[ωB97X-D3(BJ)] product complex for the gas-phase abstraction reaction TiI4 + SiH3 → TiI3 + SiH3I, S = 1/2: Ti-I distance (bond that the reaction breaks) = 2.74 Å, Ti-I Mayer bond order (bond that the reaction breaks) = 0.58, Si-I distance (bond that the reaction forms) = 2.47 Å, Si-I Mayer bond order (bond that the reaction forms) = 0.97
[rev-vdW-DF2] clean Si(001)-2×1, band of the rock of PH2 bonded to Ge (one mode per cell) at the reacting site after the step PH3(g) → PH2* + H* (at the two atoms of one dimer (bare Ge and bare Ge)), 2.4 nm² cell (remark: not checked against measurements; the product may have lower forms): infrared intensity (per cell, field normal to the surface) = 2.0 km/mol
[rev-vdW-DF2] reaction Ru(dmpd)* → Ru(CH3C(CH2)CC(CH2)CH3)* + H* on Ru(10-11), dmpd: 2,4-dimethylpentadienyl: C-H distance in the transition state (breaking bond) = 1.69 Å, magnitude of the transition state's imaginary frequency (rigid slab) = 809 cm-1, net Bader charge on the adsorbate in the transition state = -0.55 e, zero-point correction to the forward barrier = -0.19 eV
[rev-vdW-DF2] iridium (111) surface with adsorbed CH3, A = 1.03 nm²: work function (1.0 per nm²) = 5.55 eV, mean Bader charge per adsorbate (1.0 per nm²) = -0.10 e, work function (3.9 per nm²) = 5.13 eV, mean Bader charge per adsorbate (3.9 per nm²) = -0.12 e, work function (5.8 per nm²) = 4.97 eV, mean Bader charge per adsorbate (5.8 per nm²) = -0.13 e
[HSE06+rVV10 on r²SCAN+rVV10 geometries] one Re atom on free-standing nanoporous graphene with a pore made by removing one carbon hexagon, its 6 rim atoms replaced by O (remark: the same calculation in r2SCAN+rVV10 missed its lab check; a lower state that displaces an atom of the sheet isn't counted): energy relative to an adatom on the pristine sheet (at its deepest site) = -1.81 eV
[r²SCAN+rVV10] α-cristobalite SiO2(101) with 4.9 single silanols per nm², reaction O-GaMe2* + O3 → O-GaMe(CH2-OOOH)* (oxidant's insertion; following O-H* + GaMe3 → O-GaMe2* + CH4; the grafted Ga is bonded to one O and one OH of the surface), 1.63 nm² cell (remark: not checked against measurements; an electron probably moves on adsorption; one determinant describes ozone poorly; the surface has already gained unpaired spins): activation barrier (from the adsorbed state) = 0.85 eV
[r2SCAN meta-GGA] amorphous In2O3 (a-In2O3), O atom (bonded to 3 In; 3.28 Å from the defect) at an O vacancy (charge 0; the missing O was bonded to 3 In; nearest metals In at 1.8 Å, In at 1.8 Å, In at 2.5 Å, In at 3.4 Å and In at 3.7 Å) (remark: such values missed their lab check; a learned potential made the glass): quadrupole coupling C_Q of ¹⁷O = 4.26 MHz, field-gradient asymmetry η = 0.63
[RPBE//rev-vdW-DF2] SiCl2OC(CH3)(CHC(CH3)(O)) on CoSi2(111) terminated by silicon (remark: the same calculation in rev-vdW-DF2 missed its lab check): formation energy (against CH4(g), H2O(g), SiH4(g), HCl(g) and H2(g)) = 4.62 eV